1. α-gallium nitride, Sc incorporated on the Ga sublattice next to a Ga-site vacancy, charge -2, spin 1/2, about C1 symmetry, nucleus: Ga with 4 N at 1.92 to 1.95 Å, 1.93 Å from the atom with the most spin: HSE e²qQ/h for ⁶⁹Ga -14.1 MHz, EFG asymmetry (Vxx − Vyy)/Vzz 0.58, ∫(ρ↑ − ρ↓) dV over the atom's Voronoi cell -0.003 electrons, s contribution to the site's PAW-sphere spin magnetisation -0.005 electrons, l = 1 component of the spin population in the atom's PAW sphere -0.011 electrons, d-projected spin magnetization within the atom's PAW sphere 0.011 electrons